Calculated properties

ordered In0.25Al0.75P (space group P-43m), aluminum-site ruthenium (RuAl), ordered phase of the alloy / DD-RSH-CAM / nearest-neighbour Ru–P distance, charge state +1 2.27 Å / off-center displacement of Ru (charge state +1) 0.01 Å / nearest-neighbour Ru–P distance, charge state 0 2.31 Å / off-center displacement of Ru (charge state 0) 0.04 Å / nearest-neighbour Ru–P distance, charge state -1 2.35 Å / off-center displacement of Ru (charge state -1) 0.00 Å
ordered Ga0.75Al0.25P (space group P-43m), gallium-site ruthenium (RuGa), ordered phase of the alloy / HSE06 hybrid DFT / nearest-neighbour Ru–P distance, charge state -2 2.33 Å / off-center displacement of Ru (charge state -2) 0.01 Å